First-principles data

formula, symmetry, functional, dω/dP of the highest-frequency phonon [cm-1/GPa], Grueneisen coefficient of the highest-lying vibrational mode, γ_min for phonon modes with ω ≥ 50 cm-1, B_0 [GPa]
InCr2VO6, "R3, no. 146", r2SCAN+U, 4.9, 1.57, 0.47, 212